Calculated properties

At the PET-OMATPES scaled to r²SCAN, in a cluster expansion on structures that the potential relaxed and DFT didn't level, D019 Fe3Ga shows a share of antisites at 1000 K by a learned potential's cluster expansion, scaled to DFT of 2.8 %, a temperature of full disorder by a learned potential's cluster expansion, scaled to DFT of 1322 K, an ordering energy by a learned potential's cluster expansion, scaled to DFT of 73 meV per atom and a disordering temperature of 1299 K.